{"formula": "Al₄Sb₃As", "sg": "P4̄3m, no. 215", "case": "substitutional boron impurity at the arsenic site, chemically ordered alloy, growth conditions giving the lowest formation energy, Δμ(B) = -0.1 eV, Δμ(As) = -1.22 eV with respect to elemental B and As", "xc": "r2SCAN+rVV10 with HSE06 band edges", "remark": "not checked against measurements", "energy of formation for net charge -1 with the electron chemical potential at the VBM [eV]": 2.99, "energy of formation for net charge -2 with the electron chemical potential at the VBM [eV]": 3.39, "formation energy ΔEf with the Fermi level at the center of the bandgap [eV]": 1.96}
{"formula": "HfZrO₄ (HZO)", "sg": "Cmmm, no. 65", "case": "substitutional barium impurity at the hafnium site, dopant-favourable growth limit, (Δμ_Ba, Δμ_Hf) = (-5.74, -9.21) eV with respect to the elements", "xc": "r2SCAN with HSE06 band edges", "remark": "the host itself is unstable; the chemical potentials are unsure; not converged with the cell's size; not checked against measurements", "energy of formation for net charge +2 with the electron chemical potential at the VBM [eV]": 4.97, "energy of formation for net charge +1 with the electron chemical potential at the VBM [eV]": 5.32, "energy of formation for net charge -2 with the electron chemical potential at the VBM [eV]": 7.81, "formation energy ΔEf with the Fermi level at the center of the bandgap [eV]": 2.51}
{"formula": "InAl₃As₄", "sg": "P4̄3m, no. 215", "case": "substitutional tungsten impurity at the indium site, chemically ordered alloy, growth conditions giving the lowest formation energy, Δμ(W) = 0 eV, Δμ(In) = -0.62 eV with respect to elemental W and In", "xc": "r2SCAN with HSE06 band edges", "remark": "an unsure finite-size correction; not checked against measurements", "energy of formation for net charge -3 with the electron chemical potential at the VBM [eV]": 10.10}
{"formula": "rutile magnesium fluoride", "sg": "P4₂/mnm, no. 136", "case": "interstitial gold, growth conditions chosen to minimise the dopant's formation energy, Au chemical potential 0 eV referenced to the element", "xc": "r2SCAN with HSE06 band edges", "remark": "a lower state may be missing; an unsure finite-size correction; the guest may have taken a host atom's site; not checked against measurements", "energy of formation for net charge +3 with the electron chemical potential at the VBM [eV]": -2.60, "energy of formation for net charge +2 with the electron chemical potential at the VBM [eV]": -1.60}
{"formula": "MgZn₇Se₈", "sg": "F4̄3m, no. 216", "case": "interstitial copper, ordered alloy, under the most favorable growth conditions for the defect, Δμ_Cu = 0 eV relative to the elemental phase", "xc": "r2SCAN with HSE06 band edges + a hydrogenic model with r2SCAN's band mass", "remark": "a lower state may be missing; not checked against measurements", "energy of formation for net charge 0 with the electron chemical potential at the VBM [eV]": 2.44}
{"formula": "cubic Sc2O3", "sg": "Ia-3", "case": "interstitial Ti, in the growth that favours it most, with chemical potentials relative to the elements of 0 eV for Ti", "xc": "r2SCAN with HSE06 band edges", "remark": "a lower state may be missing; not checked against measurements", "energy of formation for net charge +2 with the electron chemical potential at the VBM [eV]": -5.11, "energy of formation for net charge +1 with the electron chemical potential at the VBM [eV]": -1.05, "energy of formation for net charge 0 with the electron chemical potential at the VBM [eV]": 3.55, "energy of formation for net charge -1 with the electron chemical potential at the VBM [eV]": 8.69, "energy of formation for net charge -2 with the electron chemical potential at the VBM [eV]": 14.22}
{"formula": "InAlP₂", "sg": "P4̄m2, no. 115", "case": "substitutional hafnium impurity at the indium site, dopant-favourable growth limit, (Δμ_Hf, Δμ_In) = (-2.71, -0.6) eV with respect to the elements", "xc": "r2SCAN with HSE06 band edges + a polaron self-interaction correction", "remark": "not checked against measurements", "energy of formation for net charge 0 with the electron chemical potential at the VBM [eV]": 2.46}
{"formula": "ferroelectric lithium tantalate", "case": "substitutional beryllium impurity at the lithium site, dopant-favourable growth limit, (Δμ_Be, Δμ_Li) = (-1.75, -1.76) eV with respect to the elements", "xc": "r2SCAN with HSE06 band edges", "remark": "not checked against measurements", "energy of formation for net charge +1 with the electron chemical potential at the VBM [eV]": -3.17, "formation energy ΔEf with the Fermi level at the center of the bandgap [eV]": -0.45}
{"formula": "cubic lanthana", "sg": "Ia3̄, no. 206", "case": "substitutional aluminum impurity at the lanthanum site, 24d Wyckoff site, 6 O neighbors at an average of 2.45 Å, most favourable growth conditions, Δμ_Al = -7.23 eV and Δμ_La = -7.53 eV relative to the elemental phases", "xc": "r2SCAN with HSE06 band edges", "remark": "not checked against measurements", "energy of formation for net charge +2 with the electron chemical potential at the VBM [eV]": 0.49, "energy of formation for net charge +1 with the electron chemical potential at the VBM [eV]": 1.81, "energy of formation for net charge 0 with the electron chemical potential at the VBM [eV]": 2.67, "energy of formation for net charge -1 with the electron chemical potential at the VBM [eV]": 7.21, "energy of formation for net charge -2 with the electron chemical potential at the VBM [eV]": 12.02, "formation energy ΔEf with the Fermi level at the center of the bandgap [eV]": 2.67}
{"formula": "In₃AlAs₄", "sg": "P4̄3m, no. 215", "case": "substitutional vanadium impurity at the aluminum site, chemically ordered alloy, growth conditions giving the lowest formation energy, Δμ(V) = -1.36 eV, Δμ(Al) = -1.22 eV with respect to elemental V and Al", "xc": "r2SCAN+rVV10 with HSE06 band edges", "remark": "the defect may not keep this charge in a larger cell; not checked against measurements", "energy of formation for net charge +2 with the electron chemical potential at the VBM [eV]": 1.31}
{"formula": "Ga3AlP4", "sg": "P-43m", "case": "interstitial Na, an ordered alloy, in the growth that favours it most, with chemical potentials relative to the elements of -0.5 eV for Na", "xc": "r2SCAN with HSE06 band edges", "remark": "a lower state may be missing; not checked against measurements", "energy of formation for net charge +1 with the electron chemical potential at the VBM [eV]": 0.55, "formation energy ΔEf with the Fermi level at the center of the bandgap [eV]": 1.70}
{"formula": "cubic STO", "sg": "Pm3̄m, no. 221", "case": "substitutional cadmium impurity at the titanium site, dopant-favourable growth limit, (Δμ_Cd, Δμ_Ti) = (-1.42, -8.87) eV with respect to the elements", "xc": "r2SCAN with HSE06 band edges", "remark": "not checked against measurements", "energy of formation for net charge 0 with the electron chemical potential at the VBM [eV]": 3.23, "energy of formation for net charge -1 with the electron chemical potential at the VBM [eV]": 4.02, "energy of formation for net charge -2 with the electron chemical potential at the VBM [eV]": 4.68, "formation energy ΔEf with the Fermi level at the center of the bandgap [eV]": 1.35}
{"formula": "alpha-GeTe", "sg": "R3m", "case": "interstitial Al, in the growth that favours it most, with chemical potentials relative to the elements of -1.22 eV for Al", "xc": "r2SCAN+rVV10 with HSE06 band edges", "remark": "a lower state may be missing; the guest may have taken a host atom's site; not checked against measurements", "energy of formation for net charge -1 with the electron chemical potential at the VBM [eV]": 2.82, "formation energy ΔEf with the Fermi level at the center of the bandgap [eV]": 2.46}
{"formula": "zinc blende cadmium sulphide", "case": "interstitial lithium, growth conditions chosen to minimise the dopant's formation energy, Li chemical potential -1.46 eV referenced to the element", "xc": "r2SCAN with HSE06 band edges", "remark": "a lower state may be missing; not checked against measurements", "energy of formation for net charge +1 with the electron chemical potential at the VBM [eV]": -1.41, "formation energy ΔEf with the Fermi level at the center of the bandgap [eV]": -0.36}
{"formula": "MgZnSe₂", "sg": "P4̄m2, no. 115", "case": "substitutional bromine impurity at the selenium site, chemically ordered alloy, growth conditions giving the lowest formation energy, Δμ(Br) = -1.92 eV, Δμ(Se) = -1.66 eV with respect to elemental Br and Se", "xc": "r2SCAN+rVV10 with HSE06 band edges + a hydrogenic model with r2SCAN's band mass", "remark": "not checked against measurements", "energy of formation for net charge 0 with the electron chemical potential at the VBM [eV]": 1.74}
{"formula": "luzonite Ga₃AlAs₄", "sg": "P4̄3m, no. 215", "case": "substitutional molybdenum impurity at the gallium site, chemically ordered alloy, growth conditions giving the lowest formation energy, Δμ(Mo) = -0.36 eV, Δμ(Ga) = -0.65 eV with respect to elemental Mo and Ga", "xc": "r2SCAN with HSE06 band edges", "remark": "not checked against measurements", "energy of formation for net charge +2 with the electron chemical potential at the VBM [eV]": 2.08, "energy of formation for net charge +1 with the electron chemical potential at the VBM [eV]": 1.55, "energy of formation for net charge 0 with the electron chemical potential at the VBM [eV]": 2.47, "energy of formation for net charge -1 with the electron chemical potential at the VBM [eV]": 3.91, "energy of formation for net charge -2 with the electron chemical potential at the VBM [eV]": 6.09, "formation energy ΔEf with the Fermi level at the center of the bandgap [eV]": 2.39}
{"formula": "Al₇BN₈", "sg": "Cm, no. 8", "case": "substitutional barium impurity at the boron site, chemically ordered alloy, growth conditions giving the lowest formation energy, Δμ(Ba) = -1.12 eV, Δμ(B) = -1.72 eV with respect to elemental Ba and B", "xc": "r2SCAN with HSE06 band edges", "remark": "the host itself is unstable; the chemical potentials are unsure; not checked against measurements", "energy of formation for net charge +2 with the electron chemical potential at the VBM [eV]": 1.68}
{"formula": "HfO₂ (hafnia)", "sg": "Pca2₁, no. 29", "case": "substitutional sodium impurity at the hafnium site, dopant-favourable growth limit, (Δμ_Na, Δμ_Hf) = (-2.32, -9.15) eV with respect to the elements", "xc": "r2SCAN with HSE06 band edges", "remark": "not checked against measurements", "energy of formation for net charge +1 with the electron chemical potential at the VBM [eV]": 4.08}
{"formula": "low quartz (silicon dioxide)", "case": "interstitial platinum, each chemical potential set to the energy per atom of the pure element", "xc": "HSE", "remark": "a lower state may be missing; a hybrid suits this metal reservoir poorly; not checked against measurements", "energy of formation for net charge +2 with the electron chemical potential at the VBM [eV]": -0.70}
{"formula": "YAl3N4", "sg": "Cm", "case": "Rh on Al's site, an ordered alloy, on the 2a site with 4 N neighbours at a mean 1.95 Å, in the growth that favours it most, with chemical potentials relative to the elements of -0.1 eV for Rh and -2.23 eV for Al", "xc": "r2SCAN with HSE06 band edges", "remark": "the host itself is unstable; the chemical potentials are unsure; not checked against measurements", "energy of formation for net charge +2 with the electron chemical potential at the VBM [eV]": 1.02, "energy of formation for net charge +1 with the electron chemical potential at the VBM [eV]": 1.78, "energy of formation for net charge 0 with the electron chemical potential at the VBM [eV]": 3.28, "energy of formation for net charge -1 with the electron chemical potential at the VBM [eV]": 5.61, "energy of formation for net charge -2 with the electron chemical potential at the VBM [eV]": 8.72, "energy of formation for net charge -3 with the electron chemical potential at the VBM [eV]": 12.45}
{"formula": "macedonite (PTO)", "case": "substitutional rhenium impurity at the titanium site, dopant-favourable growth limit, (Δμ_Re, Δμ_Ti) = (0, -5.29) eV with respect to the elements", "xc": "r2SCAN with HSE06 band edges", "remark": "not checked against measurements", "energy of formation for net charge +3 with the electron chemical potential at the VBM [eV]": -3.86, "energy of formation for net charge +2 with the electron chemical potential at the VBM [eV]": -2.63, "energy of formation for net charge +1 with the electron chemical potential at the VBM [eV]": -1.05, "energy of formation for net charge 0 with the electron chemical potential at the VBM [eV]": 0.77, "formation energy ΔEf with the Fermi level at the center of the bandgap [eV]": 0.42}
{"formula": "Pb2ZrTiO6", "sg": "R3m", "case": "P on O's site, on the 9b site with 1 Zr + 1 Ti + 1 Pb neighbours at a mean 2.19 Å, in the growth that favours it most, with chemical potentials relative to the elements of -3.52 eV for P and -2.49 eV for O", "xc": "r2SCAN with HSE06 band edges", "remark": "not checked against measurements", "energy of formation for net charge +6 with the electron chemical potential at the VBM [eV]": -6.05, "energy of formation for net charge +3 with the electron chemical potential at the VBM [eV]": 0.03}
{"formula": "Al2SbAs", "sg": "P-4m2", "case": "C on Sb's site, an ordered alloy, in the growth that favours it most, with chemical potentials relative to the elements of 0 eV for C and -0.09 eV for Sb", "xc": "r2SCAN+rVV10 with HSE06 band edges", "remark": "not checked against measurements", "energy of formation for net charge -1 with the electron chemical potential at the VBM [eV]": 1.93, "formation energy ΔEf with the Fermi level at the center of the bandgap [eV]": 1.26}
{"formula": "alpha-quartz germania", "sg": "P3₁21, no. 152", "case": "substitutional bismuth impurity at the germanium site, dopant-favourable growth limit, (Δμ_Bi, Δμ_Ge) = (-2, -3.08) eV with respect to the elements", "xc": "r2SCAN with HSE06 band edges", "remark": "not converged with the cell's size; not checked against measurements", "energy of formation for net charge +1 with the electron chemical potential at the VBM [eV]": 0.33, "energy of formation for net charge 0 with the electron chemical potential at the VBM [eV]": 2.65, "energy of formation for net charge -1 with the electron chemical potential at the VBM [eV]": 5.71, "formation energy ΔEf with the Fermi level at the center of the bandgap [eV]": 2.65}